First-principles data

| crystal | space group | case | theory | remark | result |
|---|---|---|---|---|---|
| CHOH(ads) on CH2CHCH2-precovered Ir(111) with a CH2CHCH2 areal density of 2.9 × 10^14 cm⁻² | - | supercell area of 1.03 nm² | rev-vdW-DF2 | - | net QTAIM charge on the adsorbate 0.03 e; adsorption-induced work function change 0.22 eV; highest-frequency harmonic mode of the adsorbate 3074 cm-1 |
| H2 adsorbed on Cl-terminated Si(111), with one Cl on each top Si atom | - | undissociated, 0.87 molecules/nm² | rev-vdW-DF2//r2SCAN+rVV10 | not checked against measurements | E_ads (negative for stable adsorption) -0.04 eV |
| zinc-blende InAs | F-43m | Fe atom occupying an In lattice site, neutral charge state, spin magnetic moment 5 μ_B | HSE06 (partly with r2SCAN force constants) + T-matrix | not checked against measurements; leaves out scattering by the defect's spin or reorientation | lowest phonon scattering resonance frequency (sharp or broad) from phase-shift analysis 2.0 THz |
| vitreous ZrSiO4 | - | reaction Si-O + NH3 → Si-NH2 + H-O of one molecule with one Si-O bond, at one 1.67 Å bond between the attacked Si (bonded to 4 O) and the leaving O (bonded to 1 Si and 2 Zr, at 98° and 105° to the bond), selected for its low transition state | r2SCAN+rVV10 | a learned potential made the glass; a higher saddle may lie on the way | theoretical band gap E_g at Γ for the transition structure 4.19 eV |
| amorphous SiO2 with 4.1 Si-CH3 per nm² | - | C atom (in C5H8O2; bonded to 3 H and C; one of 2 alike) of reacted acetylacetone (enol) (turned into C6H11O2 (with CH3 from the slab, on Si)), coverage 0.69 per nm² | r2SCAN ΔSCF on r2SCAN+rVV10 geometries | not checked against measurements; one small patch, and a learned potential made the glass; other products may be lower | core-level shift of C 1s with respect to the C bonded to 3 H and C in gaseous acetylacetone, averaged over 2 such atoms -1.21 eV; initial-state part of the C 1s shift (relative to C bonded to 3 H and C in gaseous Hacac, a mean over 2 such atoms) -0.66 eV; final-state (screening) part of the C 1s shift (relative to C bonded to 3 H and C in gaseous Hacac, a mean over 2 such atoms) -0.55 eV |
| monoclinic ZrO2 | - | Ga atom occupying a Zr lattice site next to an Al atom occupying a Zr lattice site, charge -1, spin 1/2, about C1 symmetry, nucleus: Zr with 7 O at 2.05 to 2.28 Å, 3.44 Å from the atom with the most spin | PBEsol on HSE06 geometries | this charge is never the stable one; the isotropic part is numerically unsure by about 3 MHz; the isotropic part lacks core polarization | ⁹¹Zr Fermi contact term A_iso 3.20 MHz |
| F_i defect in amorphous Ga-Zn oxide, cation ratio Ga:Zn = 2:1 | - | site where it relaxes to a fluoride ion in the -1 charge state, F coordinated to Ga (2.05 Å) and Zn (2.05 Å), Fermi level at the CBM, relative to ½F2 | DD-PBE0 | a learned potential made the glass; not checked against measurements; one site in one model; includes a lasting rearrangement of the glass | E_form, charge state -1 -4.69 eV |
| hafnium-doped wurtzite AlN (6.25% of the cation sites) with 2.08% compensating cation vacancies | - | (0001) film, equibiaxial strain +2%, one SQS realization (Al44Hf3N48), lowest unconstrained path found for polarization switching in 48 f.u. | r²SCAN | not checked against measurements | ferroelectric switching energy barrier 67.4 meV per formula unit |
| cubic Y2O3 | - | Zr atom occupying an Y lattice site next to a Hf atom occupying an Y lattice site, charge +1, spin 1/2, on the Y site with 6 O at a mean 2.28 Å and the Y site with 6 O at a mean 2.28 Å, about C1 symmetry, nucleus: Zr with 6 O at 2.11 to 2.26 Å, part of the defect and with the most spin | HSE06 | hardly checked against measurements for such a metal; much of the isotropic part may be the PAW potential's error; the isotropic part is numerically unsure by about 3 MHz; the orbital term is left out, and may be large; the isotropic part lacks core polarization | ⁹¹Zr Fermi contact term A_iso -35.8 MHz |
| diamond-cubic Ge | - | substitutional Bi dopant next to a substitutional As dopant, at the measured lattice, charge 0, atom: As with 3 Ge at 2.44 Å, part of the defect | r²SCAN | - | ground-state Bader charge of As -0.41 e |
| Al | Fm-3m | bromine atoms randomly occupying aluminum lattice sites, concentration of 5.8 per 100 host sites | PBEsol | the lattice partly rebuilt itself on relaxing; a cell changed shape, which a film might not allow | g(E_F), electronic density of states per atom at the Fermi level 0.41 states/(eV atom) |
| monoclinic HfO2 | P2_1/c | Y atom occupying a Hf lattice site next to a S atom occupying an O lattice site, charge 0, spin 1/2, on the O site with 3 Hf at a mean 2.08 Å, about C1 symmetry, nucleus: S with 2 O at 2.35 to 2.56 Å, 3 Hf at 2.44 to 2.76 Å and 1 Y at 2.90 Å, part of the defect and with the most spin | r2SCAN on HSE06 geometries | this charge is never the stable one | e²Qq/h of ³³S -29.2 MHz; net spin within the atom's Voronoi cell 0.541 electrons |
| In-Ga-Zn oxide (amorphous, 3:2:1 metal atomic ratio) | - | nearest metal to an H on metal at an O vacancy holding one H (charge -1; with two electrons trapped on metals) | HSE06 on r2SCAN geometries | such values missed their lab check; a learned potential made the glass; most sites may ionize in a larger cell; some sites include a lasting rearrangement of the glass; most sites are probably less stable than at charge +1 | greatest absolute value of e²qQ/h (C_Q) for ⁷¹Ga among 15 such sites occupied by gallium 38.5 MHz; 1σ site-to-site scatter of the unsigned ⁷¹Ga quadrupole coupling C_Q (e²qQ/h) for 15 sites where the atom in question is Ga 7.6 MHz; average magnitude of ⁷¹Ga C_Q in GaO_3H_1 environments (7 sites) 23.4 MHz; average magnitude of ⁷¹Ga C_Q in GaO_4H_1 environments (8 sites) 21.4 MHz |
| bare (110)-oriented RuO2 surface | - | ordered monolayer of the carboxylic acid C13H26O2 (R-COOH → RCOO* + H*, R = dodecyl, H* on a surface anion), surface density 2.55 molecules per nm², 1 in each cell | rev-vdW-DF2 | this kind of calculation missed its lab check; r2SCAN+rVV10's magnetism here may be an artefact; such tilts were far too large; without spin, though the layer may be magnetic | tail-group tilt (from surface normal) 62 ° |
| C-substituted cubic BN (F-43m) ([C] = 2.7×10²¹ cm⁻³, 3.12% of N sites) | - | periodic doping, neutral charge state, lattice vectors held at pristine r2SCAN values, -43m symmetry at the dopant, SOC off | HSE06 on r2SCAN geometries | not checked against measurements; another form is close in energy, and other methods may prefer it | number of valence-band holes per acceptor 1 |
| In-Ga-Zn oxide (amorphous, 1:1:4 metal atomic ratio) | - | Zn atom (bonded to 4 O; 3.22 Å from the defect) at an O vacancy holding one H (charge -1; as H on metal; the missing O was bonded to 1 Ga and 2 Zn; nearest metals Ga at 1.6 Å, Zn at 1.7 Å, Zn at 2.3 Å, Zn at 3.1 Å and Zn at 3.2 Å) | r²SCAN | not checked against measurements; a learned potential made the glass; metals trap two of the electrons, and in HSE06 such forms are almost never as stable as charge +1; without the cell's charged background, about 0.2 eV higher per unit of positive charge; with the core hole its sign may differ | initial-state zinc 1s core-electron binding energy minus its mean value in the film without defects 0.24 eV; Zn 1s binding energy shift in the initial-state approximation, relative to the same atom without the defect 0.03 eV |
| hexagonal GaN | - | interstitial N next to a Sn atom occupying a Ga lattice site, charge 0, C1 but nearly Cs symmetry, local vibrational mode: the 2nd highest of 4 | r²SCAN | - | harmonic wavenumber ν̃ 791 cm-1; harmonic vibrational frequency with the defect's ¹⁴N replaced by ¹⁵N 782 cm-1; harmonic frequency with ¹⁵N substituted for ¹⁴N at an N site 1.57 Å from the defect N atom 780 cm-1 |
| gaseous Mg(tBu)2 | - | name: bis(tert-butyl)magnesium | B2GP-PLYP-D3(BJ)//ωB97X-D3(BJ) | not checked against measurements | first vertical ionization energy 7.18 eV; adiabatic ionisation energy 6.77 eV; AEA 0.39 eV; VDE of the anion 0.77 eV |
| tetragonal (P42/nmc) HfO2 with Al on 3.12% of the cation sites and P on 3.12% of the cation sites | - | stress-free, one quasi-random Hf30AlPO64 cell | r²SCAN | the same calculation in r2SCAN+rVV10 missed its lab check; the tetragonal cell is distorted, and is tetragonal only on average | mean static dielectric constant at fixed strain 37.8; smallest principal static relative permittivity, strain-clamped 20.9; ε_2^S (static, ε_1^S ≤ ε_2^S ≤ ε_3^S, principal values) 43.5; maximum principal static dielectric constant, strain-clamped 48.9 |
| amorphous In-Ga-Zn oxide (In:Ga:Zn = 1:3:6) | - | Zn atom (with a share of the trapped electrons; neighbours O at 1.97, 2.03 and 2.12 Å; nearest metal Zn at 2.53 Å; 1.76 Å from the defect) at an O vacancy holding one H (charge -1; as H on metal; the missing O was bonded to 1 In, 1 Ga and 2 Zn; nearest metals Zn at 1.6 Å, Zn at 1.8 Å, Ga at 2.2 Å, In at 2.3 Å and Zn at 2.6 Å) | r²SCAN | a learned potential made the glass; it may ionize in a larger cell; metals trap two of the electrons, and in HSE06 such forms are almost never as stable as charge +1 | change in s-orbital occupation in the atomic sphere relative to the same atom in the defect-free structure 0.10 |
| C2H5* on Ru(0001) with C5H5 preadsorbed at 1.9 nm⁻² | - | supercell area of 1.59 nm² | rev-vdW-DF2 | - | smallest bond length between C of the adsorbate and Ru of the surface 2.19 Å; smallest bond length between H of the adsorbate and Ru of the surface 1.92 Å; longest intra-adsorbate C-H bond length 1.17 Å; adsorbate C–C bond length 1.54 Å |
| an isolated pair of neutral Hf and Hg atoms | - | lowest electronic state found, head-on collision, by centre-of-mass energy | scalar-relativistic r2SCAN | not checked against measurements | turning-point distance for a collision energy of 1000 eV 0.772 Å; turning-point distance for a collision energy of 3000 eV 0.585 Å |
| OsAl | Pm-3m | Ca atom occupying an Al lattice site | RPBE on r2SCAN geometries | not checked against measurements | Ca impurity formation energy, referenced to bulk Ca and bulk Al 3.73 eV |
| zirconium-doped wurtzite Zn0.67Mg0.33O (4.17% of the cation sites) with 4.17% compensating cation vacancies | - | unstressed, one Zn28Mg16Zr2O48 SQS, uniform polarity inversion across the flat-layer hexagonal state | LDA | the same calculation in r2SCAN+rVV10 missed its lab check; real films switch at far lower fields | E_c (intrinsic, max. path slope, forward) 5.8 MV/cm; intrinsic coercive field for backward switching, from the steepest slope of the energy path 6.3 MV/cm |